{"compound": "amorphous SiO2 surface with an OH density of 4.1 nm⁻²", "system": "HfI4 adsorbed on a full inhibitor layer of trimethoxy(propyl)silane (bound by Si(nPr)(OMe)3 + H* → SiC5H13O2* + CH4O; 2.8 per nm²), 1.45 nm² supercell", "method": "r²SCAN+rVV10", "remark": "not checked against measurements; one patch of a glass that a learned potential made; the slab has a lower form", "ΔE_ads for the molecularly adsorbed state (negative = stable) [eV]": -0.51}